Mo (space group Im-3m), Mn-N pair (Mn on Mo's site and interstitial N), 108-site supercell, 1.85 Å apart, sharing 4 host neighbours, N beside 5 Mo
functional: DFT-r2SCAN
remark: the functionals find different magnetic states; this functional magnetizes the host in some of these cells, perhaps spuriously
magnetic moment on the Mn atom: 3.00 Bohr magnetons
magnetic moment on the N atom: 0.03 Bohr magnetons

Ru (space group P63/mmc), substitutional Mn-Mn pair on Ru sites, 96-site supercell, 4.25 Å apart on lattice sites 4.27 Å apart, 3 shared host neighbours, parallel moments
functional: DFT-r2SCAN
remark: the functionals find different magnetic states; this functional magnetizes the host in some of these cells, perhaps spuriously
magnetic moment on the Mn atom: 3.16 Bohr magnetons

Rh (space group Fm-3m), Mn impurity on the (111) surface, substitutional Mn in the Rh edge row of a close-packed step (type B, triangular microfacet), Mn–Mn spacing 8.0 Å along the step, unreconstructed vicinal (332) with 12.3 Å terraces
functional: RPBE on rescaled PBEsol geometries
magnetic moment on the Mn atom: 3.8 Bohr magnetons

Co (space group Fm-3m), Mn_Co–F_Co pair (with F off-center), supercell of 108 sites, pair distance 3.76 Å, ideal sites 4.30 Å apart, 2 shared host neighbours, F with 4 neighbouring Co
functional: DFT-r2SCAN
magnetic moment on the Mn atom: 3.47 Bohr magnetons
magnetic moment on the F atom: 0.09 Bohr magnetons